- Li4Tm3ScSe8 (R-3m): r2SCAN shifted to the HSE06 gap (remark: 4f levels left out) calculated energy difference ΔE (absorption onset minus band gap) 0.57 eV, threshold energy for direct absorption of 10 per micrometer 3.52 eV, linear absorption coefficient (direct transitions, 589 nm) 0.00 per μm, limiting efficiency of a 0.5-micrometre-thick solar cell based on the direct absorption spectrum 6.6 %
- MgPd2Cu (I4/mmm): r²SCAN imaginary dielectric function ε2 (interband only) at 0.5 eV 26, imaginary dielectric function ε2 (interband only) at 0.75 eV 39, imaginary dielectric function ε2 (interband only) at 1 eV 36, imaginary dielectric function ε2 (interband only) at 1.25 eV 32, imaginary dielectric function ε2 (interband only) at 1.5 eV 28, imaginary dielectric function ε2 (interband only) at 2 eV 16